{"formula": "CaAg2TiF8", "sg": "P2/m", "xc": "r2SCAN shifted to the HSE06 gap", "onset of direct absorption at 1 per μm [eV]": 3.52, "calculated onset above band gap [eV]": 0.10, "onset of direct absorption at 10 per μm [eV]": 3.69, "direct absorption at 589 nm [per μm]": 0.00, "efficiency of an ideal solar cell 0.5 μm thick by direct absorption [%]": 1.1}
{"formula": "Ba₇Fe₆S₁₄ (barium iron sulfide)", "sg": "C2/c", "xc": "r2SCAN+rVV10", "hole mass (along b) [m_e]": 46}
{"formula": "YUAsO", "sg": "P4/nmm", "xc": "hybrid DFT (HSE06)", "calculated band gap [eV]": 0.00}
{"formula": "Ag₂InSn intermetallic", "sg": "P4/mmm", "xc": "DFT (r2SCAN)", "electrons per atom (filled shells, Sn 5s)": 1.6, "band centre from the Fermi level (filled shells, Sn 5s) [eV]": -7.11, "electrons per atom (filled shells, Sn 5p)": 2.8, "band centre from the Fermi level (filled shells, Sn 5p) [eV]": -3.48}
{"formula": "RbLiU2S5", "sg": "I4/mcm", "xc": "DFT (r2SCAN)", "formation energy [eV/atom]": -1.76}
{"formula": "V₃MoGa₂C₂ (vanadium molybdenum gallium carbide)", "sg": "P3m1", "xc": "DFT (r2SCAN)", "field gradient Vzz (Mo) [×10²¹ V/m²]": 2.53, "field gradient's asymmetry (Mo)": 0.00, "quadrupole coupling size (Mo) [MHz]": 1.35, "highest NQR line (Mo) [MHz]": 0.404}
{"formula": "Pd2Cu3Zn4", "sg": "C2/m", "xc": "DFT (r2SCAN)", "volume [Å³/atom]": 13.1}
{"formula": "Mg₄IrPd₃ intermetallic", "sg": "P4/mmm", "xc": "DFT (r2SCAN)", "remark": "metallic, and in good metals electrons carry most of the heat", "bulk over shear modulus": 2.23, "longitudinal sound speed [km/s]": 4.76, "transverse sound speed [km/s]": 2.52, "mean sound speed [km/s]": 2.82, "Debye temperature [K]": 338, "minimum lattice thermal conductivity [W/(m K)]": 0.88}
{"formula": "Ca₃CuZn₃ intermetallic", "sg": "C2/m", "xc": "DFT (r2SCAN)", "permittivity at 633 nm (ε1)": -12, "permittivity at 633 nm (ε2)": 9.9}
{"formula": "CsNaPdSb₂ (cesium sodium palladium antimonide)", "sg": "Cmcm", "xc": "r2SCAN+rVV10", "electron density of states mass [m_e]": 3.6, "effective density of conduction states at 300 K [per cm³]": 1.7e+20, "distance to the next conduction band [eV]": 0.00, "hole mass [m_e]": 0.78, "hole density of states mass [m_e]": 2.1, "effective density of valence states at 300 K [per cm³]": 7.5e+19}
{"formula": "Cs₂MnPu₂Se₆ (cesium manganese plutonium selenide)", "sg": "C2/m", "xc": "r2SCAN+rVV10", "field gradient Vzz (Cs) [×10²¹ V/m²]": -12.8, "field gradient's asymmetry (Cs)": 0.01, "quadrupole coupling size (Cs) [MHz]": 1.06, "highest NQR line (Cs) [MHz]": 0.227, "field gradient Vzz (Mn) [×10²¹ V/m²]": 0.50, "field gradient's asymmetry (Mn)": 0.48}
{"formula": "Ti₂Rh₆H (titanium rhodium hydride)", "sg": "Fm3̄m", "xc": "DFT (r2SCAN)", "field gradient Vzz (Ti) [×10²¹ V/m²]": 0.00, "field gradient Vzz (Rh) [×10²¹ V/m²]": -2.23, "field gradient's asymmetry (Rh)": 0.00, "field gradient Vzz (H) [×10²¹ V/m²]": 0.00}
{"formula": "KUO3", "sg": "Pm-3m", "xc": "r2SCAN+U", "formation energy [eV/atom]": -3.18, "lab value": "formation enthalpy -3.1568 eV/atom (powder, 298.15 K, solution calorimetry)"}
{"formula": "AlHTe", "sg": "P1", "xc": "r2SCAN+rVV10 shifted to the HSE06 gap", "refractive index at 589 nm (along c)": 2.41, "refractive index at 589 nm (at 4° from a)": 2.72, "refractive index at 589 nm (nearly perpendicular to the ac plane)": 2.72}
{"formula": "IrPSe", "sg": "P2₁/c", "xc": "DFT (r2SCAN)", "nearest neighbours (Ir–P) [Å]": 2.33, "nearest neighbours (P–Se) [Å]": 2.36}
{"formula": "ErMn₆Ge₆ (erbium manganese germanide)", "sg": "P6/mmm", "xc": "DFT (r2SCAN)", "net moment without 4f moments [μB per formula unit]": 0.00}
{"formula": "Mg₃In₆Sn₂ intermetallic", "sg": "P1", "xc": "DFT (r2SCAN)", "plasma frequency [eV]": 5.79, "rms Fermi velocity [×10⁵ m/s]": 8.78, "resistivity times mean free path [×10⁻¹⁶ Ω m²]": 13.7, "lowest plasma frequency [eV]": 5.11, "highest plasma frequency [eV]": 6.41, "resistivity times mean free path along best axis [×10⁻¹⁶ Ω m²]": 11.6}
{"formula": "Ba2SrSi6", "sg": "P6/mmm", "xc": "DFT (r2SCAN)", "mean Bader charge (Ba) [e]": 1.11, "mean Bader charge (Sr) [e]": 1.34, "mean Bader charge (Si) [e]": -0.59}
{"formula": "TiSn₂V₂S₆ (titanium tin vanadium sulfide)", "sg": "C2/m", "xc": "DFT (r2SCAN)", "states at the Fermi level per eV per atom of its element (Ti 3d)": 0.19, "states at the Fermi level per eV per atom of its element (Sn 5s)": 0.061, "states at the Fermi level per eV per atom of its element (Sn 5p)": 0.22, "states at the Fermi level per eV per atom of its element (V 3d)": 0.71, "states at the Fermi level per eV per atom of its element (S 3p)": 0.091}
{"formula": "HfZrAsP", "sg": "P6₃mc", "xc": "DFT (r2SCAN)", "nearest neighbours (Hf–P) [Å]": 2.56, "nearest neighbours (Zr–P) [Å]": 2.59, "nearest neighbours (Hf–As) [Å]": 2.76}
{"formula": "MgV₃O₈ (magnesium vanadium oxide)", "sg": "C2/c", "xc": "r2SCAN+U", "mean Bader basin volume (Mg) [Å³]": 4.8, "mean Bader basin volume (V) [Å³]": 7.4, "mean Bader basin volume (O) [Å³]": 15.2}
{"formula": "Ti₄Mn₃Au intermetallic", "sg": "P4/mmm", "xc": "DFT (r2SCAN)", "mean Bader basin volume (Ti) [Å³]": 10.5, "mean Bader basin volume (Mn) [Å³]": 17.1, "mean Bader basin volume (Au) [Å³]": 22.4}
{"formula": "Ir₂Pt intermetallic", "sg": "Immm", "xc": "DFT (r2SCAN)", "interband ε2 (0.5 eV)": 185, "interband ε2 (0.75 eV)": 102, "interband ε2 (1 eV)": 63, "interband ε2 (1.25 eV)": 47, "interband ε2 (1.5 eV)": 40, "interband ε2 (2 eV)": 33}
{"formula": "Ti₄GeC₃ MAX phase", "xc": "DFT (r2SCAN)", "interband ε2 (3 eV)": 15, "interband ε2 (5 eV)": 11}